We ran DFT (r2SCAN) on an O atom (bonded to 2 In and 1 Ga; 3.47 Å from the defect) at an O vacancy (charge +2; the missing O was bonded to 2 In and 1 Ga; nearest metals Ga at 1.7 Å, In at 2.5 Å, In at 2.7 Å, Zn at 3.1 Å and In at 3.4 Å) in reduced-density amorphous InGaZnO4 (ρ = 4.75 g cm⁻³) (remark: such values missed their lab check; a learned potential made the glass) and found that its ¹⁷O quadrupole coupling constant (C_Q) is 4.01 MHz and its EFG tensor asymmetry is 0.68.